Calculated properties

Crystal & Symmetry & System & Theory & Remark & Surface energy per unit area [J/m²] \\
\hline
Be5B12 & R3m & (0001) surface & DFT (r2SCAN) & - & 1.73 \\
CrTa17N9 & P1 & (100) surface & DFT (r2SCAN) & - & 3.09 \\
CaZn₃Fe₈O₁₆(010) & C2 & - & r²SCAN+U & - & 1.13 \\
Pa₃C₄(110) & I4̄3d & - & DFT (r2SCAN) & - & 0.87 \\
LiMg₃Co₄Mn₈S₁₆(101) & P4̄m2 & - & DFT (r2SCAN) & - & 0.81 \\
Ti₅Si(213̄1) & R32 & - & DFT (r2SCAN) & - & 2.20 \\
Sc₄PtGa₃(211) & Amm2 & - & DFT (r2SCAN) & - & 1.26 \\
Cu₃Co₃Se₈(011̄2) & R3̄m & nonmagnetic calculation & DFT (r2SCAN) & - & 0.55 \\
LiZn₂ScS₄(110) & Pmn2₁ & - & r²SCAN+rVV10 & - & 0.51 \\
GeSeS₂(123̄2) & R3̄ & - & DFT (r2SCAN) & - & 0.25 \\
ScMo2Co3Ge3 & Imm2 & (001) surface, no spin & r²SCAN+rVV10 & may be polar & 2.65 \\
AgCu₂AsS₄(121) & I4̄ & - & r²SCAN+rVV10 & may be polar & 0.50 \\
Cs₃(TeO₃)Cl(101̄1) & P3m1 & - & DFT (r2SCAN) & - & 0.08 \\
SnGe(101̄) & P2₁/m & - & DFT (r2SCAN) & - & 0.85 \\
K₃Na₂SiP₃(010) & P2₁/c & - & DFT (r2SCAN) & - & 0.26 \\
Sr₃V₂O₈(0001) & R3̄m & - & DFT (r2SCAN) & - & 0.81 \\
As₂TeS₂(001) & Cm & - & r²SCAN+rVV10 & may be polar & 0.20 \\
TiVZn₆(100) & Fm3̄m & - & DFT (r2SCAN) & - & 1.54 \\
Ti₅B₆(010) & Cmmm & - & DFT (r2SCAN) & - & 2.18 \\
VWB2 & I41md & (112) surface & DFT (r2SCAN) & - & 3.09 \\
Hf2Nb2Mn6GaAl & P3m1 & (10-13) surface & DFT (r2SCAN) & - & 2.23 \\
Cs₂SrCdI₆(103) & I4/m & - & r²SCAN+rVV10 & - & 0.24 \\
Ta₂₀Os₇Au₃(031) & Amm2 & - & DFT (r2SCAN) & - & 2.94 \\
Cr2GeB & P63/mmc & (10-11) surface & DFT (r2SCAN) & - & 1.76 \\